Simulation summary

formula	symmetry	theory	calculated lowest direct bandgap [eV]
orthorhombic Ba$_{3}$As$_{2}$O	Pbam, No. 55	r2SCAN+rVV10	0.78